| compound | symmetry | system | theory | result |
|---|---|---|---|---|
| ScInN₂ | P3m1 | Ti substitutional on In (site 1 of 3), 1/9 substitution | PBEsol | calculated max. energy gap near EF 0.866 eV; calculated energy gap between occupied and unoccupied states 0.000 eV |
| ZrPtGe | F4̄3m | Ag substitutional on Pt, 1/8 substitution | PBE | calculated max. energy gap near EF 1.058 eV; calculated energy gap between occupied and unoccupied states 0.000 eV |
| Ge₂Sn₆PO₁₅ | Pmm2 | - | HSE06 | calculated max. energy gap near EF 1.006 eV; calculated energy gap between occupied and unoccupied states 1.006 eV; largest atomic spin magnetic moment 0.405 μB |
| beta-Ge₃N₄ | P6₃/m | O substitutional on N (site 1 of 2), 1/24 substitution | LDA | calculated max. energy gap near EF 1.808 eV; calculated energy gap between occupied and unoccupied states 0.000 eV |